monoclinic HfO2 (P21/c), W on Hf's site next to Zr on Hf's site by DFT (r2SCAN) (remark: some electrons of W_Hf–Zr_Hf(-3) may be the host's own) → metastable (2-/3-) CTL above the VBM 4.31 eV
Sb2TeSe2 (R3m), F_{Te} defect, at the allowed chemical potentials that minimize its formation energy by r²SCAN+rVV10 with HSE06 band edges → E_form (EF at midgap) 1.21 eV
GdNi3 (10-11) (R-3m), Gd termination above Ni by DFT (r2SCAN) → workfunction 2.93 eV
Zr6MnSe2 (P-62m), (10-10) surface, ending in Zr over Se, Zr and Zr2Mn by DFT (r2SCAN) → site-projected magnetic moment of the outermost Mn atoms 2.49 μ_B